rev-vdW-DF2 run on atomic H adsorbed on Ru(0001) precovered with 1.9 (EtCp) per nm², 1.59 nm² cell finished: total net Bader charge summed over the adsorbate atoms = -0.28 e, adsorption-induced work function change = 0.00 eV, highest harmonic vibrational frequency of the adsorbate = 1121 cm⁻¹
rev-vdW-DF2 run on CH3CC/Mo(111) finished: total net Bader charge summed over the adsorbate atoms = -1.51 e, ΔΦ upon adsorption (1 adsorbate per 1.2 nm²) = -0.23 eV, highest harmonic vibrational frequency of the adsorbate = 2999 cm⁻¹
r2SCAN+rVV10 run on Si(nPr)(OMe)3 adsorbed on dried amorphous SiO2, with strained, exposed Si and 1.4 free OH per nm², molecular adsorbate, areal density 0.69 nm⁻² (remark: one small patch, and a learned potential made the glass; the surface is metastable, as it has a lower form) finished: q_ads (Bader, net) = 0.04 e, adsorption-induced vacuum level shift = -1.20 eV